Task: estimate the PET-OMat-S (machine-learned potential) result for NbTiSi4 (space group Pmma) ((001) in-plane biaxial strain of -1.5%).
Answer: energy relative to the unstrained cell 6.812 meV/atom and mean in-plane stress, positive in tension -5.040 GPa

Task: estimate the EAM (force field) result for Pd4PtCo4Fe3 (space group Pmm2) ((010) in-plane biaxial strain of -2.25%).
Answer: energy relative to the unstrained cell 7.578 meV/atom and mean in-plane stress, positive in tension -4.380 GPa

Q: What does SevenNet-0 (machine-learned potential) give for Fe (space group I4/mmm) (+1.6% uniaxial strain along [100]) (remark: doubtful)?
A: The energy relative to the unstrained cell is 0.433 meV/atom and the uniaxial stress, positive in tension is 0.674 GPa.

Q: What does PET-OMat-S (machine-learned potential) give for AlHf (space group P-6m2) (-2% [1-100] uniaxial strain)?
A: The energy relative to the unstrained cell is 2.156 meV/atom and the uniaxial stress, positive in tension is -1.790 GPa.

Q: What does GGA-PBE give for CuBaF4 (space group Cmc2_1) ((001) plane strained biaxially by +3%, remaining dimensions unchanged) (remark: doubtful)?
A: The energy relative to the unstrained cell is 7.915 meV/atom.

Task: estimate the PET-OMat-S (machine-learned potential) result for ScVAs2 (space group R-3m) (+0.8% biaxial strain in the (0001) plane).
Answer: energy relative to the unstrained cell 0.801 meV/atom and mean in-plane stress, positive in tension 0.864 GPa

Q: What does GGA-PBEsol give for Hf2ZrTiO8 (space group P-42m) (-3% uniaxial strain along [110])?
A: The energy relative to the unstrained cell is 2.990 meV/atom and the uniaxial stress, positive in tension is -3.070 GPa.

Q: What does MACE-MPA-0 (machine-learned potential) give for Ga2InN3 (space group P3m1) (+2.4% [1-100] uniaxial strain)?
A: The energy relative to the unstrained cell is 4.275 meV/atom and the uniaxial stress, positive in tension is 4.352 GPa.

Task: estimate the PET-OMat-S (machine-learned potential) result for CaSc2Si2O8 (space group P-3c1) (-1.6% biaxial strain in the (0001) plane).
Answer: energy relative to the unstrained cell 2.899 meV/atom and mean in-plane stress, positive in tension -1.943 GPa

Q: What does CHGNet 0.3.0+D3(BJ) (machine-learned potential) give for MoWS4 (space group P-3m1) ((0001) in-plane biaxial strain of -3%)?
A: The energy relative to the unstrained cell is 23.73 meV/atom and the mean in-plane stress, positive in tension is -7.226 GPa.

Task: estimate the revPBE result for MgSiNSb (space group P3m1) (uniaxial ε_[0001] = +2%, ε⊥ = 0).
Answer: energy relative to the unstrained cell 2.330 meV/atom and uniaxial stress, positive in tension 1.707 GPa

Q: What does MACE-MPA-0 (machine-learned potential) give for SnRh2Ir (space group I4/mmm) (+3.6% [001] uniaxial strain)?
A: The energy relative to the unstrained cell is 11.45 meV/atom and the uniaxial stress, positive in tension is 6.801 GPa.

Q: What does PET-OMat-S (machine-learned potential) give for wolframite-type WNiO4 ((100) in-plane biaxial strain of -1%)?
A: The energy relative to the unstrained cell is 1.791 meV/atom and the mean in-plane stress, positive in tension is -2.562 GPa.

Q: What does MACE-MPA-0+D3(BJ) (machine-learned potential) give for NaOH (space group Pbcm) ((010) in-plane biaxial strain of -0.75%) (remark: doubtful: it relaxed to a cell whose proportions differ from the given one's by over 8%)?
A: The energy relative to the unstrained cell is 0.219 meV/atom and the mean in-plane stress, positive in tension is -0.467 GPa.

Task: estimate the MACE-MPA-0 (machine-learned potential) result for a free-standing 2D crystal of WS2 (uniaxial strain εxx = -0.5%, x ∥ shortest lattice vector).
Answer: energy relative to the unstrained cell 0.332 meV/atom and uniaxial stress, positive in tension -0.730 N/m

Q: What does GGA-PBEsol give for SnGe2Se3 (space group P-3m1) (+3% biaxial strain in the (0001) plane)?
A: The energy relative to the unstrained cell is 12.35 meV/atom and the mean in-plane stress, positive in tension is 2.777 GPa.

Task: estimate the EAM (force field) result for WMo3 (space group Cmmm) (-4.5% uniaxial strain along [010]).
Answer: energy relative to the unstrained cell 34.18 meV/atom and uniaxial stress, positive in tension -15.15 GPa

Task: estimate the DFT-LDA result for corundum-type Ga2O3 (uniaxial ε_[1-100] = +1.5%, ε⊥ = 0).
Answer: energy relative to the unstrained cell 2.622 meV/atom and uniaxial stress, positive in tension 5.746 GPa

Q: What does GGA-PBE give for B20 RuGe ((111) in-plane biaxial strain of -1%)?
A: The energy relative to the unstrained cell is 3.677 meV/atom and the mean in-plane stress, positive in tension is -3.725 GPa.

Task: estimate the PET-OMat-S (machine-learned potential) result for HfZrO4 (space group P21/m) (+2.4% biaxial strain in the (010) plane, other dimensions held).
Answer: energy relative to the unstrained cell 13.57 meV/atom and mean in-plane stress, positive in tension 7.285 GPa

Q: What does MACE-MPA-0 (machine-learned potential) give for Si2GeSn (space group P3m1) (+0.5% [0001] uniaxial strain)?
A: The energy relative to the unstrained cell is 0.214 meV/atom and the uniaxial stress, positive in tension is 0.556 GPa.

Task: estimate the DFT-LDA result for KLaSn2O6 (space group P4/mmm) (+1.5% biaxial strain in the (110) plane, other dimensions held).
Answer: energy relative to the unstrained cell 6.672 meV/atom and mean in-plane stress, positive in tension 5.662 GPa

Task: estimate the DFT-LDA result for SnCSi6 (space group P-42m) (uniaxial ε_[001] = +2.25%, ε⊥ = 0).
Answer: energy relative to the unstrained cell 4.226 meV/atom and uniaxial stress, positive in tension 3.238 GPa

Q: What does GGA-PBEsol give for Ga2NP (space group P3m1) (-1.5% biaxial strain in the (0001) plane)?
A: The energy relative to the unstrained cell is 4.970 meV/atom and the mean in-plane stress, positive in tension is -3.486 GPa.